DFT results

formula & space group & functional & result \\
\hline
Bi2Sb4Se9 & P-1 & HSE06+D3 & mean distance from Sb to its 6 nearest neighbours 2.884 Å \\
ordered BiSbSe$_{0.5}$Te$_{2.5}$ & #10 & r2SCAN+D3(BJ) & mean distance from Sb to its 6 nearest neighbours 3.042 Å; mean distance from Bi to its 6 nearest neighbours 3.111 Å \\